Relaxed structures from a DFT study of interstitial O near the interface of amorphous HfO2 on amorphous In2O3

They can include metastable forms and reference structures, such as a clean host or a free molecule. Learned potentials proposed many of the starting structures, and made any amorphous part.

A periodic cell (Hf40In52O159, charge +2), relaxed in r2SCAN:
251
Lattice="11 0 0 0 11 0 0 0 26.2338" pbc="T T T"
O 10.893 9.484 0.006
Hf 7.734 8.137 0.207
O 5.858 9.473 0.249
Hf 5.583 5.481 0.331
O 9.54 7.155 0.274
O 0.014 4.57 0.395
In 1.842 5.678 0.516
O 3.903 6.462 0.536
In 9.844 0.227 0.637
O 1.071 0.821 0.574
O 7.741 0.879 0.748
O 2.727 3.675 0.994
O 2.775 9.625 1.141
In 5.741 0.346 1.385
In 0.767 2.897 1.391
In 4.367 8.3 1.431
O 3.784 1.26 1.585
O 6.499 7.203 1.651
O 8.659 9.345 1.667
O 9.906 1.993 1.886
In 10.699 8.326 1.894
In 7.925 2.865 2.042
O 5.573 4.604 2.107
O 1.462 7.179 2.075
In 2.123 0.145 2.448
O 6.096 2.014 2.648
In 4.181 3.061 2.695
O 0.982 4.778 2.904
O 0.19 10.184 3.048
O 8.229 4.716 3.055
O 5.597 10.143 3.203
O 1.372 1.969 3.279
In 7.465 9.163 3.324
O 4.24 7.49 3.409
In 6.468 5.937 3.461
In 10.119 5.365 3.623
In 2.365 6.436 3.802
O 10.012 7.484 3.76
In 10.285 1.44 3.906
O 8.243 1.988 4.097
O 3.48 4.506 4.169
O 7.131 7.573 4.513
O 2.648 10.551 4.495
In 6.311 0.939 4.567
O 4.321 1.989 4.645
In 1.561 3.61 4.66
O 10.421 3.437 4.76
In 4.204 9.043 4.857
O 7.846 10.417 4.937
In 0.75 9.579 5.021
O 2.202 8.046 5.287
O 6.378 5 5.421
In 8.253 3.588 5.489
O 1.253 5.592 5.562
O 10.686 0.465 5.679
O 9.191 5.497 5.667
In 8.908 7.526 5.676
In 4.768 3.699 5.819
In 3.165 0.863 6.123
O 6.66 2.373 6.22
O 5.058 10.671 6.165
O 1.804 2.562 6.436
O 10.319 8.902 6.481
In 8.943 10.582 6.649
O 4.564 7.898 6.657
In 10.725 4.927 6.985
In 2.581 6.738 7.006
In 5.97 6.324 7.144
O 4.131 5.183 7.236
O 7.514 7.875 7.209
O 9.591 3.107 7.412
In 0.293 1.591 7.518
O 4.172 2.323 7.472
O 1.845 10.897 7.59
In 5.966 1.361 7.885
In 5.681 9.323 7.876
O 1.52 5.026 8.125
O 7.363 10.759 8.091
O 10.017 6.448 8.292
O 10.069 0.119 8.38
In 2.939 3.624 8.531
In 0.293 9.281 8.537
O 7.225 5.163 8.613
O 1.642 7.701 8.619
O 4.681 10.943 9.034
In 8.199 7.166 9.111
O 5.875 7.667 9.157
O 1.472 2.18 9.347
In 8.629 3.489 9.316
In 2.632 0.359 9.571
O 6.579 2.4 9.609
In 0.628 6.04 9.697
O 9.486 8.852 9.696
O 10.383 4.352 9.972
In 8.594 10.816 9.988
O 3.986 4.239 10.187
In 5.98 4.508 10.204
O 1.215 10.063 10.364
O 9.285 1.819 10.618
In 5.552 0.845 10.884
O 6.651 10.036 10.918
In 0.325 2.877 11.066
O 7.815 7.295 11.23
In 5.647 8.046 11.209
O 3.566 1.145 11.317
O 7.777 4.293 11.306
O 0.306 7.13 11.408
O 3.491 7.508 11.355
O 1.613 4.776 11.521
In 1.784 8.608 11.693
O 5.648 5.933 11.775
In 9.556 8.269 11.835
In 3.593 5.407 11.996
O 9.014 10.326 12.062
In 8.268 2.618 12.414
O 6.674 1.273 12.546
O 0.955 1.609 12.725
In 7.58 5.826 12.824
O 10.221 3.675 12.852
In 0.16 5.52 12.939
In 3.046 2.21 13.038
O 4.457 3.679 13.112
O 5.692 8.812 13.237
O 0.13 8.994 13.24
O 2.889 9.759 13.226
In 7.175 10.324 13.218
In 10.532 10.994 13.281
O 9.421 6.765 13.434
O 2.941 8.45 13.718
O 9.257 1.584 13.989
O 7.257 3.72 14.187
O 1.598 3.948 14.226
O 3.939 6.008 14.188
Hf 0.128 2.66 14.585
O 6.477 6.293 14.597
O 3.659 1.149 14.71
O 0.74 6.432 14.743
O 8.746 9.302 14.664
Hf 5.343 4.362 14.818
Hf 4.785 7.939 14.838
O 6.937 0.377 15.149
O 0.446 0.56 15.114
Hf 10.434 8.041 15.079
In 2.287 10.632 15.174
Hf 2.394 5.501 15.524
Hf 7.976 2.262 15.581
O 9.72 3.651 15.642
O 1.298 8.8 15.605
O 4.037 9.737 15.935
O 3.605 3.884 15.953
O 6.342 8.508 15.965
Hf 5.034 0.647 16.192
O 5.947 2.631 16.218
O 9.244 6.513 16.247
O 3.392 7.159 16.37
Hf 7.243 6.845 16.539
Hf 8.126 10.085 16.479
O 9.152 0.869 16.574
O 0.929 2.424 16.596
O 5.779 5.359 16.731
O 10.136 9.377 16.856
Hf 9.45 4.725 17.305
Hf 0.083 0.773 17.402
O 1.732 5.041 17.377
Hf 2.291 8.46 17.394
O 8.087 3.233 17.462
O 6.325 10.76 17.516
O 3.747 1.163 17.638
O 1.665 10.46 17.598
Hf 2.608 3.114 17.651
O 7.958 8.37 17.803
Hf 6.296 3.984 18.02
O 0.684 7.474 18.104
O 7.724 5.607 18.281
O 4.442 3.457 18.543
O 10.642 4.441 18.813
Hf 9.958 8.609 18.814
O 8.562 10.386 18.803
O 1.526 1.62 18.951
O 10.104 1.583 19.032
Hf 6.641 9.662 19.128
O 3.139 9.053 19.164
O 5.886 7.818 19.317
Hf 2.992 0.151 19.357
Hf 1.249 5.807 19.385
O 3.175 6.304 19.547
O 2.174 3.869 19.629
O 9.093 7.208 19.929
O 4.995 10.617 19.949
Hf 0.281 2.911 20.144
O 6.173 4.46 20.095
Hf 7.183 6.397 20.246
O 10.607 9.909 20.189
Hf 8.977 0.603 20.426
Hf 4.147 3.644 20.524
Hf 4.075 7.698 20.486
O 7.239 1.783 20.585
O 0.546 7.404 20.63
O 3.752 1.671 20.728
O 7.255 10.223 21.042
O 0.339 4.891 21.189
O 1.989 10.743 21.207
O 9.623 2.473 21.349
O 8.48 5.115 21.287
Hf 5.67 0.745 21.545
O 5.507 6.682 21.498
Hf 0.902 9.087 21.712
Hf 7.489 3.474 21.832
Hf 9.947 6.514 21.842
O 1.139 2.445 21.99
O 3.24 4.698 21.973
O 7.834 7.568 22.009
O 2.829 8.06 22.023
O 5.409 2.827 22.155
O 9.381 0.096 22.358
O 10.055 8.511 22.621
O 4.288 10.928 22.739
Hf 2.496 1.038 22.835
Hf 8.091 9.542 22.881
Hf 1.363 4.421 23.022
O 6.491 4.782 23.174
O 0.7 6.447 23.2
Hf 10.263 1.762 23.295
Hf 6.508 6.801 23.392
O 6.821 0.312 23.493
O 8.248 2.772 23.52
Hf 4.48 4.378 23.611
O 6.193 8.83 23.631
O 0.843 0.579 23.836
O 3.026 2.806 23.814
O 1.194 9.027 23.806
O 9.262 6.267 23.901
O 10.797 3.632 24.004
O 4.59 6.42 23.962
Hf 2.66 7.304 23.991
O 2.532 5.217 24.513
Hf 5.057 10.292 24.537
Hf 10.504 7.862 24.68
O 8.613 8.995 24.792
O 3.162 0.408 24.884
O 3.557 8.899 24.912
O 9.379 1.091 25.017
Hf 7.459 1.761 25.102
In 9.424 4.72 25.312
O 6.915 6.543 25.425
O 5.005 3.878 25.511
O 5.512 1.123 25.571
O 1.314 7.377 25.601
Hf 1.808 10.059 25.563
In 3.567 2.233 25.873
O 7.862 3.586 26.184

A periodic cell (Hf40In52O159, charge +2), relaxed in r2SCAN:
251
Lattice="11 0 0 0 11 0 0 0 26.2338" pbc="T T T"
O 10.883 9.488 0.013
Hf 7.722 8.14 0.208
Hf 5.599 5.466 0.332
O 9.528 7.152 0.276
O 5.844 9.471 0.261
O 10.994 4.57 0.425
In 1.841 5.661 0.503
O 3.908 6.436 0.54
In 9.825 0.225 0.631
O 1.071 0.819 0.575
O 7.73 0.883 0.749
O 2.72 3.665 0.997
O 2.759 9.621 1.147
In 5.737 0.342 1.393
In 0.763 2.884 1.388
In 4.349 8.287 1.4
O 3.785 1.256 1.593
O 6.508 7.187 1.645
O 8.663 9.35 1.664
O 9.906 1.98 1.889
In 10.709 8.327 1.886
In 7.929 2.864 2.044
O 5.59 4.591 2.111
O 1.471 7.165 2.067
In 2.128 0.143 2.455
O 6.105 2.007 2.654
In 4.193 3.055 2.697
O 1.012 4.783 2.911
O 8.243 4.708 3.073
O 0.205 10.176 3.062
O 5.613 10.156 3.228
O 1.378 1.966 3.28
In 7.48 9.177 3.325
O 4.262 7.491 3.386
In 6.479 5.943 3.452
In 10.141 5.352 3.608
O 10.034 7.467 3.735
In 2.395 6.429 3.79
In 10.294 1.42 3.908
O 8.261 1.99 4.096
O 3.503 4.504 4.166
O 7.153 7.576 4.501
O 2.673 10.555 4.505
In 6.34 0.942 4.573
O 4.339 1.992 4.649
O 10.445 3.427 4.744
In 1.586 3.601 4.661
In 4.238 9.046 4.836
O 7.893 10.423 4.935
In 0.786 9.572 5.029
O 2.242 8.037 5.265
O 6.414 5.01 5.412
In 8.284 3.603 5.476
O 1.293 5.58 5.569
In 8.949 7.53 5.635
O 10.719 0.464 5.688
O 9.243 5.5 5.675
In 4.806 3.703 5.811
In 3.2 0.86 6.134
O 6.693 2.39 6.215
O 5.097 10.68 6.164
O 1.838 2.57 6.452
O 10.366 8.884 6.476
O 4.612 7.907 6.633
In 8.989 10.548 6.657
In 10.775 4.933 6.998
In 2.632 6.728 6.982
In 6.022 6.336 7.128
O 4.177 5.189 7.223
O 7.585 7.886 7.181
O 9.643 3.111 7.411
In 0.319 1.589 7.52
O 4.216 2.318 7.459
O 1.88 10.9 7.613
In 6.011 1.363 7.874
In 5.716 9.335 7.857
O 1.562 5.032 8.146
O 7.404 10.758 8.079
O 10.082 6.426 8.334
O 10.113 0.112 8.389
In 2.949 3.595 8.491
O 7.291 5.161 8.586
O 1.662 7.689 8.553
In 0.39 9.313 8.572
O 4.704 10.952 9.023
In 8.259 7.185 9.084
O 5.951 7.661 9.104
In 8.68 3.482 9.31
O 1.484 2.174 9.35
In 2.662 0.371 9.607
O 6.639 2.389 9.597
In 0.713 6.066 9.733
O 9.581 8.85 9.681
O 10.41 4.385 9.977
In 8.635 10.803 9.986
O 4.056 4.174 10.122
In 6.045 4.489 10.159
O 1.346 10.004 10.428
O 9.337 1.818 10.616
In 5.57 0.822 10.857
O 6.687 10.022 10.85
In 0.343 2.878 11.074
O 3.551 7.485 11.123
In 5.677 8.036 11.148
O 7.915 7.332 11.181
O 3.606 1.21 11.325
O 7.812 4.271 11.31
O 1.632 4.712 11.481
O 0.504 7.156 11.47
O 5.703 5.929 11.709
In 3.613 5.425 11.791
In 9.715 8.275 11.8
In 2.002 8.654 11.874
O 9.053 10.297 12.041
In 8.308 2.583 12.416
O 6.746 1.181 12.48
In 7.671 5.887 12.717
O 0.971 1.611 12.754
O 10.232 3.693 12.853
In 3.045 2.29 13.039
In 0.245 5.519 12.973
O 4.374 3.846 13.163
O 5.808 8.701 13.171
In 7.218 10.251 13.218
O 0.215 9.047 13.287
In 10.499 10.988 13.338
O 9.513 6.806 13.387
O 3.143 9.337 13.465
O 3.291 6.482 13.76
O 9.289 1.568 14.013
O 7.159 3.322 14.136
O 1.584 3.979 14.225
O 4.596 6.181 14.378
O 3.681 1.116 14.638
Hf 0.124 2.676 14.602
O 6.945 5.799 14.648
O 8.742 9.314 14.643
Hf 4.463 8.287 14.71
O 0.707 6.41 14.836
Hf 5.456 4.214 14.856
In 2.244 10.547 14.855
O 6.906 0.35 15.145
Hf 10.421 8.022 15.124
O 0.487 0.585 15.16
Hf 7.981 2.182 15.641
O 9.666 3.641 15.635
Hf 2.411 5.51 15.568
O 1.205 8.874 15.7
O 6.194 8.391 15.767
O 3.591 3.88 15.942
O 3.875 9.816 16.072
Hf 4.95 0.674 16.219
O 5.929 2.596 16.304
O 9.225 6.547 16.29
O 3.295 7.245 16.273
Hf 7.143 6.809 16.456
Hf 8.08 10.054 16.467
O 9.159 0.8 16.601
O 0.899 2.497 16.61
O 5.719 5.321 16.732
O 10.034 9.29 16.868
Hf 9.409 4.753 17.29
Hf 0.106 0.821 17.418
O 1.729 5.086 17.384
Hf 2.249 8.542 17.41
O 8.069 3.23 17.488
O 6.258 10.712 17.471
O 3.665 1.197 17.643
Hf 2.585 3.139 17.679
O 7.807 8.374 17.741
O 1.516 10.44 17.853
Hf 6.28 3.984 18.054
O 0.669 7.507 18.147
O 7.668 5.617 18.268
O 4.415 3.466 18.57
O 10.614 4.474 18.801
Hf 9.923 8.625 18.825
O 8.508 10.365 18.813
O 10.08 1.58 19.046
O 1.501 1.692 18.959
Hf 6.585 9.677 19.124
O 3.176 9.068 19.189
Hf 2.937 0.168 19.387
Hf 1.209 5.843 19.395
O 5.845 7.843 19.37
O 2.139 3.912 19.647
O 3.146 6.304 19.561
O 9.059 7.211 19.91
O 4.975 10.72 19.915
Hf 0.237 2.945 20.149
O 6.147 4.472 20.115
Hf 7.152 6.408 20.233
O 10.523 9.906 20.246
Hf 8.95 0.598 20.431
Hf 4.104 3.671 20.542
Hf 4.037 7.691 20.51
O 7.214 1.8 20.589
O 0.511 7.421 20.663
O 3.68 1.706 20.784
O 7.206 10.239 21.055
O 0.294 4.912 21.202
O 1.941 10.756 21.212
O 8.447 5.133 21.294
O 9.587 2.487 21.354
Hf 5.64 0.774 21.543
O 5.483 6.668 21.513
Hf 0.857 9.105 21.736
Hf 7.466 3.488 21.838
Hf 9.909 6.53 21.853
O 1.101 2.469 21.998
O 3.207 4.727 21.994
O 7.811 7.586 22.005
O 2.795 8.074 22.045
O 5.384 2.846 22.162
O 9.34 0.117 22.374
O 10.024 8.523 22.646
O 4.266 10.925 22.733
Hf 2.479 1.06 22.828
Hf 8.059 9.556 22.887
Hf 1.332 4.436 23.031
O 6.472 4.785 23.199
O 0.671 6.458 23.22
Hf 10.241 1.779 23.295
Hf 6.489 6.804 23.386
O 6.796 0.322 23.513
O 8.225 2.782 23.527
Hf 4.458 4.39 23.622
O 6.173 8.834 23.643
O 0.823 0.59 23.828
O 3.004 2.818 23.821
O 1.171 9.035 23.825
O 9.233 6.275 23.906
O 10.773 3.646 24.024
O 4.568 6.43 23.971
Hf 2.641 7.313 24.001
O 2.507 5.223 24.529
Hf 5.04 10.303 24.534
Hf 10.484 7.869 24.688
O 8.596 9.011 24.803
O 3.148 0.417 24.878
O 3.54 8.904 24.929
O 9.365 1.112 25.026
Hf 7.441 1.769 25.104
In 9.408 4.737 25.331
O 6.904 6.551 25.421
O 4.992 3.872 25.515
O 5.496 1.123 25.584
O 1.296 7.374 25.615
Hf 1.794 10.074 25.565
In 3.559 2.231 25.876
O 7.837 3.606 26.198

A periodic cell (Hf40In52O159, charge +2), relaxed in r2SCAN:
251
Lattice="11 0 0 0 11 0 0 0 26.2338" pbc="T T T"
O 10.898 9.5 0.008
Hf 7.722 8.155 0.229
O 5.843 9.495 0.249
Hf 5.484 5.54 0.284
O 9.53 7.193 0.315
O 10.954 4.587 0.408
O 1.064 0.858 0.544
In 9.833 0.232 0.646
O 3.813 6.514 0.553
O 7.729 0.873 0.745
In 1.745 5.731 0.703
O 2.702 3.71 0.983
O 2.795 9.715 1.106
In 5.718 0.377 1.372
In 0.749 2.909 1.355
In 4.314 8.34 1.448
O 3.775 1.31 1.574
O 6.444 7.272 1.666
O 8.647 9.377 1.679
O 9.892 2.014 1.868
In 10.689 8.379 1.914
In 7.915 2.884 2.017
O 5.542 4.663 2.062
O 1.486 7.348 2.137
In 2.114 0.19 2.428
O 6.081 2.062 2.624
In 4.168 3.118 2.667
O 0.986 4.843 2.868
O 8.19 4.718 3.101
O 0.162 10.258 3.051
O 5.575 10.196 3.204
O 1.356 2.007 3.261
In 7.428 9.19 3.316
In 6.415 5.986 3.439
O 4.224 7.534 3.437
In 10.107 5.399 3.582
In 2.33 6.514 3.832
O 9.971 7.514 3.755
In 10.283 1.482 3.889
O 8.237 1.994 4.073
O 3.478 4.558 4.157
In 6.301 0.981 4.54
O 7.091 7.607 4.521
O 2.646 10.594 4.467
O 4.313 2.037 4.623
In 1.553 3.663 4.615
O 10.406 3.491 4.753
In 4.194 9.095 4.865
O 7.812 10.432 4.943
In 0.747 9.646 5.014
O 2.184 8.118 5.348
In 8.224 3.651 5.399
O 6.343 5.052 5.402
O 1.262 5.642 5.561
O 10.675 0.515 5.671
O 9.167 5.543 5.656
In 8.885 7.57 5.654
In 4.739 3.748 5.802
In 3.153 0.925 6.081
O 6.654 2.432 6.185
O 5.049 10.725 6.161
O 1.796 2.624 6.41
O 10.301 8.948 6.466
In 8.928 10.645 6.627
O 4.559 7.945 6.661
In 10.722 4.951 6.931
In 2.569 6.796 7.042
In 5.962 6.37 7.109
O 7.498 7.912 7.222
O 4.127 5.23 7.252
O 9.61 3.147 7.43
In 0.285 1.643 7.495
O 4.163 2.366 7.465
O 1.847 10.948 7.535
In 5.973 1.412 7.846
In 5.68 9.374 7.865
O 1.508 5.074 8.116
O 7.362 10.804 8.089
O 10.044 6.477 8.255
O 10.062 0.154 8.355
In 2.93 3.676 8.513
In 0.276 9.3 8.464
O 7.232 5.224 8.606
O 1.679 7.758 8.718
O 4.698 0 9.018
In 8.249 7.178 9.068
O 5.789 7.729 9.172
O 1.459 2.24 9.328
In 8.643 3.529 9.316
In 2.657 0.448 9.491
O 6.582 2.466 9.571
In 0.592 6.044 9.69
O 9.495 8.872 9.707
In 8.627 10.851 9.98
O 10.365 4.378 10.076
O 3.983 4.253 10.192
In 5.971 4.575 10.164
O 1.154 10.224 10.233
O 9.268 1.849 10.622
In 5.558 0.929 10.847
O 6.66 10.105 10.908
In 0.308 2.835 11.088
O 7.826 7.254 11.191
In 5.803 8.109 11.195
O 3.563 1.194 11.27
O 7.721 4.317 11.338
O 0.267 7.164 11.392
O 1.637 4.846 11.534
In 1.529 8.804 11.577
O 5.567 6.01 11.731
O 3.382 7.68 11.917
In 9.502 8.273 11.865
In 3.615 5.253 12.09
O 9.002 10.326 12.066
In 8.281 2.651 12.431
O 6.663 1.328 12.53
O 0.961 1.6 12.752
In 7.556 5.826 12.835
O 10.235 3.679 12.885
In 0.156 5.531 12.928
O 3.017 9.665 12.945
In 3.034 2.175 13.035
O 4.516 3.595 13.139
O 3.227 8.253 13.244
O 5.829 8.748 13.226
In 7.137 10.392 13.191
O 0.174 8.993 13.258
O 9.405 6.776 13.441
In 10.305 10.862 13.583
O 9.256 1.604 14.01
O 7.287 3.679 14.231
O 1.655 3.924 14.214
O 3.98 5.946 14.194
O 3.652 1.045 14.647
Hf 0.186 2.635 14.574
O 6.488 6.229 14.621
O 8.881 9.393 14.638
O 0.755 6.38 14.753
Hf 4.891 7.873 14.838
Hf 5.377 4.287 14.867
In 2.319 10.441 14.878
O 6.959 0.341 15.144
O 0.54 0.521 15.149
Hf 10.49 7.992 15.144
Hf 2.428 5.47 15.539
Hf 8.002 2.215 15.618
O 1.323 8.776 15.625
O 9.751 3.593 15.669
O 4.103 9.662 15.742
O 6.471 8.458 15.9
O 3.63 3.838 15.964
Hf 5.012 0.593 16.164
O 5.958 2.569 16.23
O 9.257 6.454 16.26
O 3.435 7.154 16.335
Hf 8.132 10.028 16.506
O 9.197 0.795 16.562
O 0.966 2.423 16.59
Hf 7.285 6.78 16.599
O 5.81 5.298 16.764
O 10.09 9.238 16.873
Hf 9.472 4.66 17.323
Hf 0.159 0.759 17.403
O 1.779 5.021 17.39
Hf 2.271 8.42 17.401
O 8.106 3.166 17.498
O 6.29 10.665 17.48
O 3.726 1.075 17.602
Hf 2.63 3.079 17.668
O 1.595 10.362 17.775
O 7.925 8.303 17.857
Hf 6.32 3.923 18.064
O 0.688 7.418 18.106
O 7.753 5.545 18.314
O 4.473 3.354 18.562
O 10.678 4.393 18.809
O 8.543 10.354 18.783
O 1.558 1.612 18.938
Hf 9.963 8.571 18.854
O 10.138 1.527 19.03
O 3.218 8.993 19.145
Hf 6.623 9.627 19.14
Hf 2.989 0.09 19.367
Hf 1.264 5.774 19.406
O 5.882 7.783 19.367
O 2.195 3.841 19.638
O 3.186 6.263 19.565
O 9.104 7.158 19.945
O 5.005 10.631 19.936
Hf 0.299 2.871 20.15
O 6.168 4.439 20.111
O 10.551 9.874 20.249
Hf 7.182 6.371 20.28
Hf 8.99 0.561 20.421
Hf 4.151 3.597 20.54
Hf 4.069 7.648 20.532
O 7.245 1.757 20.576
O 0.549 7.393 20.632
O 3.721 1.635 20.775
O 7.257 10.192 21.041
O 0.349 4.866 21.184
O 1.984 10.685 21.195
O 9.633 2.433 21.34
O 8.486 5.081 21.307
O 5.508 6.646 21.55
Hf 5.682 0.719 21.556
Hf 7.497 3.439 21.839
Hf 0.895 9.051 21.754
Hf 9.948 6.485 21.862
O 1.145 2.412 21.987
O 3.257 4.681 21.962
O 7.837 7.543 22.011
O 2.819 8.006 22.067
O 5.422 2.792 22.158
O 9.366 0.077 22.367
O 10.047 8.482 22.647
O 4.292 10.873 22.723
Hf 2.525 1.016 22.813
Hf 8.087 9.52 22.888
Hf 1.373 4.4 23.025
O 6.502 4.751 23.187
O 0.668 6.407 23.214
Hf 10.276 1.724 23.291
Hf 6.553 6.766 23.433
O 6.817 0.289 23.481
O 8.269 2.751 23.52
Hf 4.48 4.372 23.614
O 6.197 8.799 23.644
O 0.86 0.527 23.808
O 3.027 2.791 23.797
O 1.184 8.976 23.841
O 9.212 6.251 23.916
O 10.813 3.592 24.005
O 4.638 6.393 24.072
Hf 2.653 7.266 24.057
O 2.557 5.194 24.471
Hf 5.054 10.269 24.545
Hf 10.488 7.84 24.716
O 8.601 8.988 24.804
O 3.172 0.418 24.856
O 3.543 8.896 24.926
O 9.385 1.059 25.01
Hf 7.461 1.734 25.097
In 9.412 4.665 25.274
O 4.988 3.877 25.52
O 6.929 6.533 25.471
Hf 1.797 10.095 25.541
O 5.507 1.123 25.55
O 1.276 7.306 25.624
In 3.549 2.248 25.863
O 7.874 3.54 26.163

A periodic cell (Hf40In52O159, charge -1, net moment 1 μB), relaxed in r2SCAN:
251
Lattice="11 0 0 0 11 0 0 0 26.2338" pbc="T T T"
O 10.918 9.496 0.049
Hf 7.742 8.182 0.216
Hf 5.611 5.48 0.318
O 9.546 7.158 0.267
O 5.892 9.486 0.25
O 0.015 4.576 0.418
O 3.929 6.462 0.548
In 9.863 0.247 0.584
O 1.116 0.808 0.579
In 1.833 5.7 0.569
O 7.761 0.888 0.716
O 2.747 3.676 0.997
O 2.858 9.63 1.18
In 5.765 0.344 1.377
In 0.794 2.91 1.434
In 4.429 8.285 1.457
O 3.803 1.254 1.59
O 6.546 7.228 1.688
O 8.701 9.353 1.682
O 9.949 1.966 1.869
In 10.727 8.325 1.941
In 7.968 2.838 2.024
O 5.593 4.61 2.098
O 1.485 7.205 2.108
In 2.168 0.124 2.484
O 6.122 2.016 2.624
In 4.208 3.055 2.688
O 1.035 4.698 2.896
O 8.268 4.664 3.075
O 0.244 10.151 3.127
O 5.665 10.103 3.175
O 1.398 1.911 3.297
In 7.526 9.088 3.342
O 4.29 7.432 3.408
In 6.51 5.906 3.463
In 10.184 5.296 3.627
O 9.949 7.406 3.72
In 2.381 6.387 3.782
In 10.316 1.33 3.887
O 8.28 1.89 4.029
O 3.505 4.471 4.179
In 6.364 0.874 4.515
O 2.736 10.486 4.489
O 4.348 1.946 4.608
O 7.139 7.528 4.56
O 10.436 3.342 4.719
In 1.579 3.551 4.677
In 4.279 8.973 4.858
O 7.928 10.354 4.932
In 0.864 9.56 5.124
O 2.275 7.974 5.283
In 8.319 3.501 5.435
O 6.426 4.941 5.392
O 1.23 5.534 5.536
O 10.719 0.396 5.691
O 9.244 5.412 5.679
In 8.966 7.439 5.679
In 4.815 3.646 5.793
In 3.237 0.803 6.108
O 6.702 2.324 6.135
O 5.161 10.637 6.1
O 1.836 2.465 6.437
O 10.39 8.795 6.48
O 4.657 7.848 6.631
In 9.021 10.459 6.664
In 10.737 4.812 7.038
In 2.632 6.616 6.96
In 6.035 6.25 7.116
O 4.197 5.12 7.217
O 7.601 7.804 7.229
O 9.605 2.956 7.345
O 4.245 2.259 7.415
In 0.344 1.452 7.524
O 1.905 10.747 7.486
In 6.027 1.237 7.746
In 5.79 9.216 7.871
O 7.434 10.675 8.049
O 1.597 4.886 8.061
O 10.089 6.388 8.3
O 10.162 10.954 8.411
In 2.95 3.445 8.524
O 7.286 5.051 8.539
O 1.716 7.551 8.545
In 0.313 9.056 8.628
O 4.707 10.827 8.87
In 8.258 7.014 9.124
O 5.914 7.509 9.104
O 1.547 1.948 9.325
In 8.683 3.333 9.271
In 2.655 0.066 9.523
O 6.642 2.286 9.466
In 0.735 5.904 9.665
O 9.479 8.757 9.724
O 10.514 4.118 9.773
In 8.624 10.695 10.026
In 6.031 4.38 10.112
O 4.058 3.974 10.161
O 1.374 9.731 10.413
O 9.303 1.659 10.588
In 5.606 0.756 10.68
O 6.656 9.946 10.746
In 0.382 2.693 11.026
In 5.657 7.867 11.131
O 3.644 0.853 11.215
O 7.837 4.16 11.199
O 7.857 7.146 11.225
O 1.66 4.629 11.335
O 0.3 7.035 11.314
O 3.541 7.321 11.441
O 5.683 5.747 11.688
In 9.583 8.175 11.831
In 3.608 5.242 11.927
In 1.854 8.385 12.032
O 8.865 10.178 12.198
O 6.6 1.258 12.412
In 8.292 2.504 12.36
O 10.223 3.542 12.706
O 1.143 1.66 12.757
In 0.244 5.367 12.777
In 7.559 5.653 12.819
In 3.205 1.97 12.88
O 4.424 3.558 13.074
O 5.803 8.655 13.075
In 6.96 10.337 13.15
O 0.099 8.955 13.221
O 9.47 6.551 13.376
O 3.098 9.042 13.619
In 10.107 10.643 13.841
O 9.243 1.54 13.985
O 1.2 6.788 14.011
O 7.209 3.683 14.083
O 3.825 5.852 14.116
O 1.383 4.111 14.21
Hf 0.155 2.597 14.502
O 6.339 6.209 14.488
Hf 4.522 7.78 14.45
O 3.758 0.9 14.551
Hf 5.22 4.314 14.807
In 2.231 10.412 14.826
O 8.93 9.203 14.925
Hf 10.479 7.526 14.981
O 6.947 0.313 15.105
O 0.519 0.532 15.153
O 9.664 3.631 15.475
Hf 2.172 5.553 15.515
Hf 7.943 2.338 15.558
O 5.781 8.425 15.823
O 3.46 3.857 15.862
O 0.872 8.877 15.862
O 8.82 6.583 16.028
O 0.136 5.896 16.075
O 3.15 7.324 16.097
Hf 4.919 0.637 16.233
O 5.893 2.629 16.179
O 3.622 9.98 16.369
O 0.922 2.519 16.547
Hf 6.912 6.949 16.474
O 9.154 0.983 16.575
Hf 8.172 10.19 16.551
O 5.61 5.347 16.695
Hf 9.574 4.93 17.003
O 10.219 9.754 17.227
O 8.083 3.415 17.334
Hf 0.109 0.85 17.45
Hf 2.369 8.659 17.385
O 2.058 5.168 17.544
O 6.319 10.846 17.492
Hf 2.61 3.186 17.648
O 7.692 8.51 17.63
O 3.707 1.298 17.673
Hf 6.318 4.082 18.012
O 1.516 10.47 18.02
O 0.784 7.589 18.242
O 7.569 5.776 18.253
O 4.446 3.557 18.552
O 10.659 4.571 18.702
O 1.484 1.755 18.949
O 8.542 10.395 18.883
O 10.062 1.648 19.046
Hf 10.224 8.734 19.054
Hf 6.611 9.732 19.115
O 3.239 9.056 19.213
Hf 1.285 5.884 19.347
Hf 2.957 0.229 19.366
O 5.857 7.913 19.404
O 2.145 3.924 19.702
O 3.235 6.256 19.75
O 9.072 7.359 19.895
O 4.99 10.797 19.887
Hf 0.222 3.055 20.086
O 6.193 4.529 20.111
Hf 7.19 6.474 20.19
O 10.576 10.098 20.434
Hf 8.944 0.683 20.454
Hf 4.102 3.785 20.507
O 7.216 1.877 20.586
Hf 4.075 7.739 20.573
O 0.489 7.626 20.675
O 3.702 1.792 20.776
O 7.189 10.31 21.074
O 0.304 5.043 21.171
O 2.04 10.798 21.216
O 9.587 2.594 21.337
O 8.47 5.237 21.303
Hf 5.625 0.86 21.502
O 5.546 6.71 21.54
Hf 7.477 3.574 21.817
Hf 9.922 6.652 21.855
Hf 0.926 9.225 21.863
O 1.098 2.571 21.982
O 3.217 4.774 22.034
O 7.862 7.681 22.024
O 2.827 8.133 22.11
O 5.396 2.928 22.155
O 9.271 0.241 22.409
O 4.304 0.005 22.74
O 10.055 8.634 22.718
Hf 2.493 1.142 22.801
Hf 8.066 9.633 22.91
Hf 1.329 4.526 23.003
O 6.509 4.825 23.228
O 0.674 6.542 23.224
Hf 10.257 1.876 23.257
Hf 6.554 6.84 23.386
O 8.215 2.822 23.505
O 6.821 0.355 23.569
Hf 4.481 4.423 23.619
O 6.189 8.868 23.649
O 0.802 0.608 23.676
O 3.035 2.848 23.841
O 9.228 6.347 23.906
O 1.224 9.072 23.909
O 10.765 3.74 23.999
O 4.616 6.455 24.001
Hf 2.684 7.333 24.053
O 2.51 5.261 24.531
Hf 5.06 10.344 24.528
Hf 10.512 7.916 24.719
O 8.615 9.083 24.841
O 3.125 0.429 24.864
O 9.417 1.216 25.026
O 3.6 8.921 24.961
Hf 7.464 1.804 25.084
In 9.422 4.809 25.351
O 6.925 6.59 25.445
O 5.007 3.892 25.515
O 5.499 1.156 25.592
O 1.328 7.401 25.646
Hf 1.866 10.056 25.656
In 3.565 2.24 25.876
O 7.851 3.647 26.197
